DFT results

1. 3C-SiC [F-43m], +1% biaxial strain in the (111) plane: GFN1-xTB (tight binding) ΔE vs. the undeformed cell 3.404 meV atom⁻¹, mean in-plane stress σ∥ (positive = tensile) 4.761 GPa
2. rhombohedral GeSi5C5Sn [R3], (0001) plane strained biaxially by +2%: PET-OMAD-S (machine-learned potential) ΔE vs. the undeformed cell 13.15 meV atom⁻¹, mean in-plane stress σ∥ (positive = tensile) 8.111 GPa
3. t-HfO2, (001) plane strained biaxially by -1.6%: PBEsol ΔE vs. the undeformed cell 11.39 meV atom⁻¹, mean in-plane stress σ∥ (positive = tensile) -10.40 GPa
4. monoclinic Nb2WMo intermetallic [P2/m], (100) in-plane biaxial strain of -3.6%, no out-of-plane cell relaxation: PET-OMat-S (machine-learned potential) ΔE vs. the undeformed cell 73.13 meV atom⁻¹, mean in-plane stress σ∥ (positive = tensile) -21.11 GPa
5. PbSnSSe [R3m], +1% biaxial strain in the (0001) plane: PET-MAD-S 1.6 (machine-learned potential) ΔE vs. the undeformed cell 1.075 meV atom⁻¹, mean in-plane stress σ∥ (positive = tensile) 0.643 GPa
6. hexagonal diamond Si [P63/mmc], +3.6% biaxial strain in the (0001) plane: SCC-DFTB (tight binding) ΔE vs. the undeformed cell 35.04 meV atom⁻¹, mean in-plane stress σ∥ (positive = tensile) 7.273 GPa
7. Pt2Ni3Cu5 [C2/m], -3% uniaxial strain along [100]: PBE ΔE vs. the undeformed cell 7.798 meV atom⁻¹, tension-positive uniaxial stress -6.475 GPa
8. HfZr2TiO8 [Pm], +3% biaxial strain in the (001) plane, other dimensions held: SevenNet-l3i5+D3(BJ) (machine-learned potential) ΔE vs. the undeformed cell 26.96 meV atom⁻¹, mean in-plane stress σ∥ (positive = tensile) 6.669 GPa
9. SnGe4SSe4 [C2/m], +1% biaxial strain in the (001) plane: PBEsol ΔE vs. the undeformed cell 1.695 meV atom⁻¹, mean in-plane stress σ∥ (positive = tensile) 1.306 GPa
10. hexagonal Mo2NbN3 (molybdenum niobium nitride) [P-6], uniaxial [0001] strain of -0.75%: MACE-MPA-0 (machine-learned potential) ΔE vs. the undeformed cell 0.511 meV atom⁻¹, tension-positive uniaxial stress -1.911 GPa
11. MgH2MoO5 [P-1], +2% uniaxial strain along [001], other dimensions held: MACE-MPA-0+D3(BJ) (machine-learned potential) ΔE vs. the undeformed cell 1.675 meV atom⁻¹, tension-positive uniaxial stress 2.126 GPa
12. monoclinic Ga3AlO6 (gallium aluminum oxide) [Cm], (001) plane strained biaxially by -1.5%: PET-OMat-S (machine-learned potential) ΔE vs. the undeformed cell 4.743 meV atom⁻¹, mean in-plane stress σ∥ (positive = tensile) -4.767 GPa
13. tetragonal NbRu2Al intermetallic [P4/mmm], under +2.25% shear between [110] and [001]: PET-OMAD-S (machine-learned potential) ΔE vs. the undeformed cell 2.395 meV atom⁻¹, shear stress 2.374 GPa
14. BaSrZrTiO6 [F-43m], -1% biaxial strain in the (001) plane: rigid-ion Morse (force field) ΔE vs. the undeformed cell 2.549 meV atom⁻¹, mean in-plane stress σ∥ (positive = tensile) -3.107 GPa
15. TiMoSi4 [Amm2], +3% biaxial strain in the (001) plane: PET-MAD-S 1.6 (machine-learned potential) ΔE vs. the undeformed cell 23.94 meV atom⁻¹, mean in-plane stress σ∥ (positive = tensile) 9.178 GPa
16. trigonal In2AlP3 (indium aluminum phosphide) [P3m1], +1.6% strain along [0001], no Poisson relaxation: GFN1-xTB (tight binding) ΔE vs. the undeformed cell 2.274 meV atom⁻¹, tension-positive uniaxial stress 1.855 GPa